Simulation summary

Q: What does r2SCAN + transition-state theory with r2SCAN vibrations give for iridium monosilicide (IrSi) in Pnma, #62 (0.2 at.% Si-rich) (remark: this method missed its lab check on diffusion in compounds; the perfect crystal would probably distort at 0 K; a lower path may exist; the crystal distorts easily, so it may depend on the cell; may not be converged with the cell's size)?
A: The local Arrhenius slope −kB ∂ln D/∂(1/T) at 300 °C for net-transport, non-tracer D of whole formula units along c is 3.26 eV, the log10[Df.u. (cm² s⁻¹)] for net mass transport, not tracer diffusion, at 100 °C, ∥ c is -48.1, the log10[Df.u. (cm² s⁻¹)] for net mass transport, not tracer diffusion, at 300 °C, ∥ c is -32.7, the log10[Df.u. (cm² s⁻¹)] for net mass transport, not tracer diffusion, at 400 °C, ∥ c is -28.4, the D0,c(formula unit), net transport, not tracer is 0.0001 cm²/s and the ΔV* of the net-transport diffusivity of whole formula units (not tracer), along c is 0.94 atomic volumes.

Q: What does RPBE + transition-state theory with r2SCAN vibrations give for trinickel silicide (Ni₃Si) in Pm3̄m, #221 (0.2 at.% Ni-rich) (remark: the same calculation in r2SCAN missed its lab check on diffusion in compounds; uses lower magnetic states in which it wasn't relaxed)?
A: The Arrhenius activation energy of the mass-transport diffusion coefficient of complete formula units (not a tracer coefficient) at 300 °C is 2.81 eV, the log10[Df.u. (cm² s⁻¹)] for net mass transport of complete formula units, not tracer diffusion, at 100 °C is -40.0, the log10[Df.u. (cm² s⁻¹)] for net mass transport of complete formula units, not tracer diffusion, at 300 °C is -26.9 and the log10[Df.u. (cm² s⁻¹)] for net mass transport of complete formula units, not tracer diffusion, at 400 °C is -23.2.

Task: estimate the PBEsol + transition-state theory with r2SCAN vibrations result for LuSi in Cmcm (stoichiometric crystal) (remark: the same calculation in r2SCAN missed its lab check on diffusion in compounds; a lower path may exist).
Answer: Ea(Df.u., ∥ b, 300 °C) for net transport of whole formula units, non-tracer 5.19 eV, log10[Df.u. (cm² s⁻¹)] for net mass transport, not tracer diffusion, at 100 °C, ∥ b -69.3, log10[Df.u. (cm² s⁻¹)] for net mass transport, not tracer diffusion, at 300 °C, ∥ b -44.8 and log10[Df.u. (cm² s⁻¹)] for net mass transport, not tracer diffusion, at 400 °C, ∥ b -38.0

Task: estimate the r2SCAN + transition-state theory with r2SCAN vibrations result for Al₂Y in Fd3̄m, #227 (0.2 at.% Al-rich) (remark: this method missed its lab check on diffusion in compounds; a lower path may exist).
Answer: Arrhenius activation energy of the mass-transport diffusion coefficient of complete formula units (not a tracer coefficient) at 300 °C 2.13 eV, log10[Df.u. (cm² s⁻¹)] for net mass transport of complete formula units, not tracer diffusion, at 100 °C -35.7, log10[Df.u. (cm² s⁻¹)] for net mass transport of complete formula units, not tracer diffusion, at 300 °C -25.7, log10[Df.u. (cm² s⁻¹)] for net mass transport of complete formula units, not tracer diffusion, at 400 °C -22.8, frequency factor D0 for net diffusion of complete formula units, not tracer diffusion 1e-07 cm²/s and activation volume ΔV* of the net-transport diffusion coefficient of complete formula units (not a tracer coefficient) 1.15 atomic volumes

Task: estimate the PBEsol + transition-state theory with r2SCAN vibrations result for NbSi2 in P6222 (0.2 at.% excess Nb) (remark: the same calculation in r2SCAN missed its lab check on diffusion in compounds; a lower path may exist).
Answer: local Arrhenius slope −kB ∂ln D/∂(1/T) at 300 °C for net-transport, non-tracer D of whole formula units along c 2.23 eV, log10[Df.u. (cm² s⁻¹)] for net mass transport, not tracer diffusion, at 100 °C, ∥ c -33.1, log10[Df.u. (cm² s⁻¹)] for net mass transport, not tracer diffusion, at 300 °C, ∥ c -22.6 and log10[Df.u. (cm² s⁻¹)] for net mass transport, not tracer diffusion, at 400 °C, ∥ c -19.7

Task: estimate the PBEsol + transition-state theory with r2SCAN vibrations result for Al₃Ni in Pnma, #62 (0.2 at.% Ni-rich) (remark: the same calculation in r2SCAN missed its lab check on diffusion in compounds; leaves out a mechanism that could be faster; a lower path may exist).
Answer: Ea(Df.u., ∥ b, 300 °C) for net transport of whole formula units, non-tracer 1.86 eV, log10[Df.u. (cm² s⁻¹)] for net mass transport, not tracer diffusion, at 100 °C, ∥ b -27.1, log10[Df.u. (cm² s⁻¹)] for net mass transport, not tracer diffusion, at 300 °C, ∥ b -18.3 and log10[Df.u. (cm² s⁻¹)] for net mass transport, not tracer diffusion, at 400 °C, ∥ b -15.9

Q: What does RPBE + transition-state theory with r2SCAN vibrations give for Al₂Ti in Cmmm, #65 (off-stoichiometric with 0.2 at% extra Ti, axes chosen so that a < b) (remark: the same calculation in r2SCAN missed its lab check on diffusion in compounds; a lower path may exist)?
A: The Arrhenius activation energy of the a-axis mass-transport diffusion coefficient of complete formula units (not a tracer coefficient) at 300 °C is 2.26 eV, the log10 Da of whole formula units (Da in cm²/s, net transport along a, not tracer) at 100 °C is -34.6, the log10 Da of whole formula units (Da in cm²/s, net transport along a, not tracer) at 300 °C is -23.8 and the log10 Da of whole formula units (Da in cm²/s, net transport along a, not tracer) at 400 °C is -20.9.

Q: What does r2SCAN + transition-state theory with r2SCAN vibrations give for ScAl in Pm3̄m, #221 (0.2 at.% Al-rich) (remark: this method missed its lab check on diffusion in compounds; a lower path may exist)?
A: The Arrhenius activation energy of the mass-transport diffusion coefficient of complete formula units (not a tracer coefficient) at 300 °C is 1.57 eV, the log10[Df.u. (cm² s⁻¹)] for net mass transport of complete formula units, not tracer diffusion, at 100 °C is -27.6, the log10[Df.u. (cm² s⁻¹)] for net mass transport of complete formula units, not tracer diffusion, at 300 °C is -20.0, the log10[Df.u. (cm² s⁻¹)] for net mass transport of complete formula units, not tracer diffusion, at 400 °C is -17.9, the frequency factor D0 for net diffusion of complete formula units, not tracer diffusion is 8e-07 cm²/s and the activation volume ΔV* of the net-transport diffusion coefficient of complete formula units (not a tracer coefficient) is 1.11 atomic volumes.

Task: estimate the RPBE + transition-state theory with r2SCAN vibrations result for pentatitanium trisilicide (Ti₅Si₃) in P6₃/mcm, #193 (0.2 at.% Ti-rich) (remark: the same calculation in r2SCAN missed its lab check on diffusion in compounds; a lower path may exist).
Answer: local Arrhenius slope −kB ∂ln D/∂(1/T) at 300 °C for net-transport, non-tracer D of whole formula units along c 3.00 eV, log10[Df.u. (cm² s⁻¹)] for net mass transport, not tracer diffusion, at 100 °C, ∥ c -43.2, log10[Df.u. (cm² s⁻¹)] for net mass transport, not tracer diffusion, at 300 °C, ∥ c -29.2 and log10[Df.u. (cm² s⁻¹)] for net mass transport, not tracer diffusion, at 400 °C, ∥ c -25.2

Q: What does RPBE + transition-state theory with r2SCAN vibrations give for Al₈Mo₃ in C2/m, #12 (no deviation from stoichiometry, 101° between the a and c axes) (remark: the same calculation in r2SCAN missed its lab check on diffusion in compounds; a lower path may exist)?
A: The Ea(Df.u., ∥ b, 300 °C) for net transport of whole formula units, non-tracer is 4.08 eV, the log10[Df.u. (cm² s⁻¹)] for net mass transport, not tracer diffusion, at 100 °C, ∥ b is -55.8, the log10[Df.u. (cm² s⁻¹)] for net mass transport, not tracer diffusion, at 300 °C, ∥ b is -36.6 and the log10[Df.u. (cm² s⁻¹)] for net mass transport, not tracer diffusion, at 400 °C, ∥ b is -31.3.

Q: What does PBEsol + transition-state theory with r2SCAN vibrations give for AuAl2 in Fm-3m (stoichiometric crystal) (remark: the same calculation in r2SCAN missed its lab check on diffusion in compounds; a lower path may exist)?
A: The Arrhenius activation energy of the mass-transport diffusion coefficient of complete formula units (not a tracer coefficient) at 300 °C is 2.62 eV, the log10[Df.u. (cm² s⁻¹)] for net mass transport of complete formula units, not tracer diffusion, at 100 °C is -36.2, the log10[Df.u. (cm² s⁻¹)] for net mass transport of complete formula units, not tracer diffusion, at 300 °C is -23.8 and the log10[Df.u. (cm² s⁻¹)] for net mass transport of complete formula units, not tracer diffusion, at 400 °C is -20.4.

Q: What does PBEsol + transition-state theory with r2SCAN vibrations give for Al3Y in P63/mmc (stoichiometric crystal) (remark: the same calculation in r2SCAN missed its lab check on diffusion in compounds; a lower path may exist)?
A: The local Arrhenius slope −kB ∂ln D/∂(1/T) at 300 °C for net-transport, non-tracer D of whole formula units along c is 4.54 eV, the log10[Df.u. (cm² s⁻¹)] for net mass transport, not tracer diffusion, at 100 °C, ∥ c is -58.5, the log10[Df.u. (cm² s⁻¹)] for net mass transport, not tracer diffusion, at 300 °C, ∥ c is -37.1 and the log10[Df.u. (cm² s⁻¹)] for net mass transport, not tracer diffusion, at 400 °C, ∥ c is -31.1.

Q: What does r2SCAN + transition-state theory with r2SCAN vibrations give for hafnium disilicide (HfSi₂) in Cmcm, #63 (0.2 at.% Si-rich) (remark: this method missed its lab check on diffusion in compounds; a lower path may exist)?
A: The Ea(Df.u., ∥ b, 300 °C) for net transport of whole formula units, non-tracer is 6.36 eV, the log10[Df.u. (cm² s⁻¹)] for net mass transport, not tracer diffusion, at 100 °C, ∥ b is -84.9, the log10[Df.u. (cm² s⁻¹)] for net mass transport, not tracer diffusion, at 300 °C, ∥ b is -55.0, the log10[Df.u. (cm² s⁻¹)] for net mass transport, not tracer diffusion, at 400 °C, ∥ b is -46.7, the pre-exponential factor of the net-transport (non-tracer) diffusion coefficient of whole formula units along the b axis is 8 cm²/s and the ΔV* of the net-transport diffusivity of whole formula units (not tracer), along b is 1.03 atomic volumes.

Q: What does r2SCAN + transition-state theory with r2SCAN vibrations give for TiSi in Pnma (stoichiometric crystal) (remark: this method missed its lab check on diffusion in compounds; leaves out a mechanism that could be faster; a lower path may exist)?
A: The Arrhenius activation energy of the a-axis mass-transport diffusion coefficient of complete formula units (not a tracer coefficient) at 300 °C is 5.81 eV, the log10 Da of whole formula units (Da in cm²/s, net transport along a, not tracer) at 100 °C is -76.6, the log10 Da of whole formula units (Da in cm²/s, net transport along a, not tracer) at 300 °C is -49.2, the log10 Da of whole formula units (Da in cm²/s, net transport along a, not tracer) at 400 °C is -41.6, the frequency factor D0 for net diffusion of complete formula units along [100], not tracer diffusion is 80 cm²/s and the Va of Df.u. parallel to the a-axis (net-transport diffusivity of whole formula units, not tracer) is 1.50 atomic volumes.

Q: What does r2SCAN + transition-state theory with r2SCAN vibrations give for Rh₂Si in Pnma, #62 (0.2 at.% Si-rich) (remark: this method missed its lab check on diffusion in compounds; a lower path may exist)?
A: The local Arrhenius slope −kB ∂ln D/∂(1/T) at 300 °C for net-transport, non-tracer D of whole formula units along c is 2.04 eV, the log10[Df.u. (cm² s⁻¹)] for net mass transport, not tracer diffusion, at 100 °C, ∥ c is -30.1, the log10[Df.u. (cm² s⁻¹)] for net mass transport, not tracer diffusion, at 300 °C, ∥ c is -20.5, the log10[Df.u. (cm² s⁻¹)] for net mass transport, not tracer diffusion, at 400 °C, ∥ c is -17.8, the D0,c(formula unit), net transport, not tracer is 0.003 cm²/s and the ΔV* of the net-transport diffusivity of whole formula units (not tracer), along c is 0.90 atomic volumes.

Task: estimate the RPBE + transition-state theory with r2SCAN vibrations result for Hf2Si in I4/mcm (0.2 at.% excess Si) (remark: the same calculation in r2SCAN missed its lab check on diffusion in compounds; a lower path may exist).
Answer: local Arrhenius slope −kB ∂ln D/∂(1/T) at 300 °C for net-transport, non-tracer D of whole formula units along c 3.88 eV, log10[Df.u. (cm² s⁻¹)] for net mass transport, not tracer diffusion, at 100 °C, ∥ c -56.4, log10[Df.u. (cm² s⁻¹)] for net mass transport, not tracer diffusion, at 300 °C, ∥ c -38.1 and log10[Df.u. (cm² s⁻¹)] for net mass transport, not tracer diffusion, at 400 °C, ∥ c -33.0